a free-standing (110) film of 6 cation layers cut from tetragonal (P42/nmc) ZrO2, indexed on a 3.6 × 3.6 × 5.2 Å cell, with 1 × (O replaced by 2 F) on each face per 26 Å² cell; one-shot HSE06 on r2SCAN+rVV10 orbitals and geometries (remark: this method missed its lab check; it may have no barrier to the lower form; only metastable; the k-mesh can miss a band edge); depth of the bulk valence band maximum below the higher of the two surface vacuum levels: 9.25 eV; IE from the bulk valence band edge (lower-E_vac face): 9.20 eV
unsupported (111) nanosheet comprising 5 cationic layers of m-Hf0.5Zr0.5O2 (P21/c), alternating Hf/Zr layers, coverage of 3 HCl per 49 Å² surface cell on each side; one-shot HSE06 on r2SCAN+rVV10 orbitals and geometries (remark: not checked against measurements; sensitive to the arrangement of H; the k-mesh can miss a band edge); ionization energy (IE) on the side with the higher vacuum energy: 8.69 eV; ionization energy of the surface with the lower vacuum level: 7.84 eV; electron affinity of the surface with the higher vacuum level: 4.19 eV; electron affinity E_ea of the termination with the lower vacuum energy: 3.34 eV; calculated VBM–CBM gap (counting any surface states): 4.50 eV
Pbcn HfO2 (011) slab in vacuum (8 cation layers), clean slab, indexed to a 4.9 × 5.7 × 5.2 Å bulk cell; HSE06 on r2SCAN+rVV10 geometries (remark: this method missed its lab check; the k-mesh can miss a band edge); ionisation potential from the bulk valence band maximum averaged over the two faces: 8.77 eV